Simulation summary

crystal; system; method; remark; effective correlation energy U_eff at charge state 0 [eV]
interstitial H near SiO2 on the (0001)/(000-1) faces of 4H-SiC, model 3; 2.4 Å from interface 2 on the amorphous SiO2 side, C face (000-1) of 4H-SiC, q = +1: 1 O bonds, q = -1: 1 O bonds; TASK; "one site in one model; includes a wider rearrangement of the stack; its rebonding leaves an atom further out short of a bond; involves a charge that breaks a bond of the interface's own; the H stays a proton, with its electrons on the stack's own atoms; its depth differs with its charge; the same calculation in HSE06 missed its lab check"; 1.95